We ran LDA on Zn2Ge2P2SbAs (P1) (+0.8% biaxial strain in the (001) plane) and found that its E(ε) − E(0) is 0.996 meV per atom and its average in-plane stress (σ_xx + σ_yy)/2 (tensile > 0) is 0.896 GPa.

When ordered W₀.₅Mo₀.₅S₂ (#187) (ε_[11-20] = -1%, uniaxial) is calculated with rev-vdW-DF2, the E(ε) − E(0) is 1.269 meV per atom and the longitudinal stress in uniaxial tension (+) or compression (−) is -2.267 GPa.

We ran PBEsol on MoV₂O₈ (#35) (ε_[001] = +2%, uniaxial) and found that its E(ε) − E(0) is 0.578 meV per atom and its longitudinal stress in uniaxial tension (+) or compression (−) is 0.655 GPa.

We ran r2SCAN on alpha-ZnP2 (P43212) (-2.25% uniaxial strain along [001], other dimensions held) and found that its E(ε) − E(0) is 4.269 meV per atom and its longitudinal stress in uniaxial tension (+) or compression (−) is -3.127 GPa.

When Heusler GaMnCo₂ (#225) (+2% (111) biaxial strain) is calculated with HSE06 (remark: doubtful), the E(ε) − E(0) is 8.920 meV per atom and the average in-plane stress (σ_xx + σ_yy)/2 (tensile > 0) is 5.053 GPa.

We ran r²SCAN+SOC on ordered Mg₀.₂₅Hg₀.₂₅Zn₀.₅Se (#115) (-4.5% (001) biaxial strain) and found that its E(ε) − E(0) is 21.14 meV per atom and its average in-plane stress (σ_xx + σ_yy)/2 (tensile > 0) is -3.138 GPa.

When Ga₂InP₃ (#119) (-3% (001) biaxial strain) is calculated with PBEsol, the E(ε) − E(0) is 16.20 meV per atom and the average in-plane stress (σ_xx + σ_yy)/2 (tensile > 0) is -3.959 GPa.

We ran rigid-ion Morse (force field) on ZrO₂ (#29) (+0.5% (010) biaxial strain) and found that its E(ε) − E(0) is 0.935 meV per atom and its average in-plane stress (σ_xx + σ_yy)/2 (tensile > 0) is 2.607 GPa.

When zincblende BeTe (shear strain of +2.25% between the [110] and [001] directions) is calculated with PBEsol, the E(ε) − E(0) is 1.754 meV per atom and the σ_shear is 1.132 GPa.

When KNaTiF6 (P312) (+1% biaxial strain in the (10-10) plane) is calculated with LDA, the E(ε) − E(0) is 0.273 meV per atom and the average in-plane stress (σ_xx + σ_yy)/2 (tensile > 0) is 0.347 GPa.

When chalcostibite CuSbS₂ (ε_[010] = -0.8%, uniaxial) is calculated with r2SCAN, the E(ε) − E(0) is 0.352 meV per atom and the longitudinal stress in uniaxial tension (+) or compression (−) is -0.673 GPa.

We ran r2SCAN on Li₃H₃I₂ClBr₃ (#8) (-0.5% (001) biaxial strain) and found that its E(ε) − E(0) is 0.118 meV per atom and its average in-plane stress (σ_xx + σ_yy)/2 (tensile > 0) is -0.146 GPa.

We ran GFN1-xTB (tight binding) on ordered Sn₀.₂₅Si₀.₁₂₅Ge₀.₆₂₅ (#8) (+1% (001) biaxial strain) and found that its E(ε) − E(0) is 1.676 meV per atom and its average in-plane stress (σ_xx + σ_yy)/2 (tensile > 0) is 1.027 GPa.

When AlB₄N₅ (#119) (ε_[110] = -2%, uniaxial) is calculated with GFN1-xTB (tight binding), the E(ε) − E(0) is 3.984 meV per atom and the longitudinal stress in uniaxial tension (+) or compression (−) is -9.162 GPa.

We ran LDA on α-BeO (+2% (10-10) biaxial strain, out-of-plane dimension fixed) and found that its E(ε) − E(0) is 9.261 meV per atom and its average in-plane stress (σ_xx + σ_yy)/2 (tensile > 0) is 10.70 GPa.

When Al₂TeSe₄ (#87) (ε_[110] = -1%, uniaxial) is calculated with PBEsol, the E(ε) − E(0) is 0.309 meV per atom and the longitudinal stress in uniaxial tension (+) or compression (−) is -0.401 GPa.

When tetragonal PtS (ε_[100] = +1%, uniaxial) is calculated with GFN1-xTB (tight binding), the E(ε) − E(0) is 0.348 meV per atom and the longitudinal stress in uniaxial tension (+) or compression (−) is 0.617 GPa.

When InScS₂ (#194) (-1.5% (0001) biaxial strain) is calculated with PBEsol, the E(ε) − E(0) is 3.574 meV per atom and the average in-plane stress (σ_xx + σ_yy)/2 (tensile > 0) is -1.748 GPa.

We ran PBEsol on CaO₂ (#33) (-3% (001) biaxial strain) and found that its E(ε) − E(0) is 11.75 meV per atom and its average in-plane stress (σ_xx + σ_yy)/2 (tensile > 0) is -5.206 GPa.

We ran PBEsol on ordered AlAs₀.₈Sb₀.₂ (#119) (ε_[001] = -0.5%, uniaxial) and found that its E(ε) − E(0) is 0.129 meV per atom and its longitudinal stress in uniaxial tension (+) or compression (−) is -0.322 GPa.

We ran GFN1-xTB (tight binding) on ordered InP₀.₅As₀.₅ (#156) (+2.4% (0001) biaxial strain) and found that its E(ε) − E(0) is 9.915 meV per atom and its average in-plane stress (σ_xx + σ_yy)/2 (tensile > 0) is 2.398 GPa.

We ran MACE-MPA-0 (machine-learned potential) on ordered LiSe₀.₇₅S₀.₂₅ (#156) (shear strain of +3.6% between the [0001] and [11-20] directions) and found that its E(ε) − E(0) is 0.206 meV per atom and its σ_shear is -0.105 GPa.

When Al₃PAs₂ (#156) (ε_[1-100] = +2%, uniaxial) is calculated with PET-OMAD-S (machine-learned potential), the E(ε) − E(0) is 2.745 meV per atom and the longitudinal stress in uniaxial tension (+) or compression (−) is 2.030 GPa.

When Sn2SeS3 (R-3m) (+2.4% biaxial strain in the (0001) plane, other dimensions held) is calculated with MACE-MPA-0 (machine-learned potential), the E(ε) − E(0) is 7.662 meV per atom and the average in-plane stress (σ_xx + σ_yy)/2 (tensile > 0) is 1.934 GPa.